DFT results

Crystal  Case  Functional  Remark  rms radius of the added electron's orbital at the anion equilibrium geometry [Å]
gaseous GaMe(vinyl)  name: methyl(vinyl)gallium  ωB97M-V//ωB97X-D3(BJ)  -  2.1
gaseous InMe2(StBu)  name: (tert-butanethiolato)dimethylindium  ωB97M-V//ωB97X-D3(BJ)  -  2.3
gaseous Ir(Me-amd)(cod)  name: (1,5-cyclooctadiene)(N,N'-dimethylacetamidinato)iridium  ωB97M-V//ωB97X-D3(BJ)  more diffuse functions might bind the anion more; the ion is at best metastable  2.8
gaseous InMe2(NiPr2)  name: (diisopropylamido)dimethylindium  ωB97M-V//ωB97X-D3(BJ)  -  2.4
gaseous GeH3(SiH3)  name: (silyl)germane  ωB97M-V//ωB97X-D3(BJ)  the ion is at best metastable  2.6
gaseous AlMe2(OiPr)  name: isopropoxodimethylaluminium (DMAI)  ωB97M-V//ωB97X-D3(BJ)  the ion is at best metastable  2.6
gaseous GaMe2(OCH2CF3)  name: dimethyl(2,2,2-trifluoroethoxo)gallium  ωB97M-V//ωB97X-D3(BJ)  -  2.2
gaseous AlCl2(Me-amd)  name: dichloro(N,N'-dimethylacetamidinato)aluminium  ωB97M-V//ωB97X-D3(BJ)  the ion is at best metastable  2.0
gaseous InMeEt  name: ethyl(methyl)indium  ωB97M-V//ωB97X-D3(BJ)  -  2.3
gaseous Rh(Me-amd)(CO)2  name: dicarbonyl(N,N'-dimethylacetamidinato)rhodium  ωB97M-V//ωB97X-D3(BJ)  -  2.1
gaseous IrH(CO)2  name: dicarbonylhydridoiridium  ωB97M-V//ωB97X-D3(BJ)  -  1.9
gaseous Mo(CO)4(N2)  name: tetracarbonyl(dinitrogen)molybdenum  ωB97M-V//ωB97X-D3(BJ)  -  2.2
gaseous InHFCl  name: chlorofluorohydridoindium  ωB97M-V//ωB97X-D3(BJ)  -  2.0
gaseous W(CO)4(N2)  name: tetracarbonyl(dinitrogen)tungsten  ωB97M-V//ωB97X-D3(BJ)  -  2.2